At the LAK on r2SCAN geometries level, a Ga atom (bonded to 4 O; 2.73 Å from the defect) at interstitial H (charge -1; as H on metal; nearest metals Zn at 1.8 Å, In at 2.0 Å, In at 2.4 Å, Ga at 2.7 Å and Ga at 2.7 Å) in amorphous InGaZnO4 (cooled at 3 K/ps) (remark: such values missed their lab check; a learned potential made the glass; usually not the lowest form at this charge) shows a quadrupole coupling C_Q of ⁷¹Ga of 10.3 MHz.